Simulation summary

aqueous [Sn(C2H8N2)(OH)]⁺, distorted trigonal pyramidal, singlet, ligand bound by 2 amine N; ligand, in any protonation state: ethylenediamine / ωB97M-V/SMD//B3LYP-D4 with no outer waters / intrinsic atomic orbital charge on Sn: 1.07 e / intrinsic atomic orbital charge on the ethylenediamine ligand: 0.53 e / intrinsic atomic orbital charge on the hydroxide ligand: -0.60 e / intrinsic atomic orbital charge on the most positive H: 0.384 e